La2Co2PbSi (P4mm, tetragonal) / PBEsol / bulk modulus B: 66 GPa
Na2BrCl (P4/mmm, tetragonal) / M05 / calculated E_gap: 7.12 eV
SrCuGe3 (I4mm, tetragonal) / r2SCAN / average volume per atom: 19.9 Å^3/atom
Pt4AgTiCu4 (Pmmm), at 20 GPa / r2SCAN / mean density of states in a window of roughly ±0.2 eV centred on E_F: 0.451 states/eV per atom
ZnHfN2 (P3m1, trigonal), pressure: 10 GPa / G0W0+BSE / n(589 nm) with excitonic effects: 2.876
Pd5AuCu2 (I4/mmm) / r2SCAN+SOC / mean density of states in a window of roughly ±0.2 eV centred on E_F: 0.829 states/eV per atom
AgCd2GaSe2S2 (Fmm2) / vdW-DF3-opt2 / mixing energy relative to AgCd2GaS4 and AgCd2GaSe4 in the I-42m structure: 4.825 meV per atom
Sn3Pb3Si2 (P3m1, trigonal), under biaxial strain of +1% in the (0001) plane / MS1 / average volume per atom: 33.5 Å^3/atom
Sr6SbAs2Br3 (C2/m, monoclinic) / PET-OMat-S+D3(BJ) (machine-learned potential) / bulk modulus B: 28 GPa
Cd3SnTe4 (I-42m, tetragonal) / HSE06 / E_form: -0.41 eV/atom
BeGeN2 (I-42d), +2.4% biaxial strain in the (001) plane / r2SCAN / average volume per atom: 9.5 Å^3/atom
Mg7ZnO8 (R-3m) / r2SCAN / Tr(κ_L)/3 at 300 K: 18.34 W m⁻¹ K⁻¹ / basal-plane (⊥ c) lattice thermal conductivity at T = 300 K: 21.80 W m⁻¹ K⁻¹ / c-axis κ_lat at 300 K: 11.42 W m⁻¹ K⁻¹ / mean phonon thermal conductivity κ_ph at 300 K, excluding phonon-isotope scattering: 19.59 W m⁻¹ K⁻¹
Ti6IrBi (Pm-3, cubic), under biaxial strain of +1.5% in the (001) plane / LDA / mean density of states in a window of roughly ±0.2 eV centred on E_F: 1.181 states/eV per atom
Pd3FeAg2 (P4/mmm) / EAM (force field) (remark: doubtful: it relaxed to a cell whose proportions differ from the given one's by over 8%) / average volume per atom: 14.9 Å^3/atom
ZrCuGa (P-6m2, hexagonal) / r2SCAN / E_form: -0.52 eV/atom
TaMo5 (P2/m, monoclinic) / r2SCAN-L / mean density of states in a window of roughly ±0.2 eV centred on E_F: 0.512 states/eV per atom
La2YScO6 (P1, triclinic) / MACE-MPA-0 (machine-learned potential) / G_VRH: 49.37 GPa / VRH-averaged elastic modulus E: 130.5 GPa / maximum zone-centre vibrational frequency of the computational cell: 554.6 1/cm / mixing energy relative to Y3ScO6 and La3ScO6 in the R-3 structure: 11.29 meV per atom / ν (Hill average): 0.321 / polycrystalline P-wave velocity: 5.951 km s⁻¹
Sr5In (R32, rhombohedral) / MS-B86bl (remark: doubtful: the average over energy may be far from the value at the Fermi level itself, and can even change the other way) / mean density of states in a window of roughly ±0.2 eV centred on E_F: 1.171 states/eV per atom
MgHgCdS3 (Imm2, orthorhombic) / r2SCAN / average volume per atom: 24.6 Å^3/atom
2H-WTe2 / GW (G0W0@HSE06) / calculated E_gap: 1.24 eV [measured: WTe2 (1T', 6-layer polytype): band gap = 0.06 eV (quantum spin Hall monolayer on bilayer graphene/6H-SiC, ARPES)]
Ga2TaAsO8 (Cmmm, orthorhombic) / HSE06 / calculated E_gap: 2.98 eV
BaSrIr2Ge6 (Amm2) / HSE06 / mean density of states in a window of roughly ±0.4 eV centred on E_F: 0.318 states/eV per atom / G_VRH: 49.20 GPa / VRH-averaged elastic modulus E: 125.5 GPa / maximum zone-centre vibrational frequency of the computational cell: 244.2 1/cm / ν (Hill average): 0.276 / polycrystalline P-wave velocity: 4.346 km s⁻¹
CdHgSeTe (Pm) / MS2 / calculated E_gap: 0.00 eV
KAgSbCl6 (C2, monoclinic) / HSE06 / average volume per atom: 31.7 Å^3/atom
Sr2Mg3CdIn2Sn2 (C2, monoclinic) / PBEsol / average volume per atom: 27.1 Å^3/atom
ZnYAl4 (Immm, orthorhombic) / SevenNet-l3i5 (machine-learned potential) / bulk modulus B: 74 GPa
Cs3RbAu2P2 (Pm, monoclinic) / PBEsol+D3(BJ) / directionally averaged hole effective mass (harmonic mean): 0.933 m_0
NbMoSSe3 (P3m1, trigonal) / GFN1-xTB (tight binding) (remark: doubtful: it relaxed to a cell whose proportions differ from the given one's by over 8%; without LO-TO splitting) / highest optical phonon frequency at Γ: 350 1/cm
La3Mg2Ga (P-3m1, trigonal) / PET-MAD-S 1.6 (machine-learned potential) (remark: without LO-TO splitting) / highest optical phonon frequency at Γ: 203 1/cm
CrMoSi4C6 (P3m1, trigonal) / OFR2 / total magnetic moment per atom: 0.17 μ_B/atom
PbMg3Zn2Se6 (Cm, monoclinic) / PBEsol / average electronic part of the relative permittivity: 7.407 / mean long-wavelength refractive index: 2.722
Ag3TiAl4 (P4/mmm, tetragonal) / HSE06 / mean density of states in a window of roughly ±0.2 eV centred on E_F: 0.293 states/eV per atom